DFT results

rhombohedral Na3PSe3S (R3c) was studied in DFT (r2SCAN), where its mean Bader basin volume (Na) equals 10.2 Å³, its mean Bader basin volume (P) equals 13.5 Å³, its mean Bader basin volume (Se) equals 37.7 Å³ and its mean Bader basin volume (S) equals 33.1 Å³.